Computed values

## CHCNCH* → CHNC* + CH* on Ru(10-11)
RPBE//rev-vdW-DF2 results
activation barrier from the adsorbed reactant: 0.66 eV

## *Mo(N(CH3)2)4 → *Mo(CH3NCH2)(N(CH3)2)3 + *H over C/Mo(110) (C precoverage 9.1 atoms/nm²), simulation cell of 1.75 nm² in the surface plane
RPBE//rev-vdW-DF2 results
remark: the surface itself rearranges; the layer rearranges into a lower form than its reference; it may split as it lands; the layer has a lower arrangement that the search missed; counts from the reactant's rearranged layer; may include a further rebuilding of the surface
activation barrier from the adsorbed reactant: 0.88 eV

## CHCHC* → CCHC* + H* on Rh(111) precovered with 4.0 I/nm², simulation cell of 1.01 nm² in the surface plane
optB88-vdW//rev-vdW-DF2 results
remark: the same calculation in rev-vdW-DF2 missed its lab check on clean surfaces' barriers
activation barrier from the adsorbed reactant: 0.92 eV
reverse activation barrier from the separately adsorbed products: 0.48 eV
energy of the transition state less that on the clean surface, both relative to the gas: 0.65 eV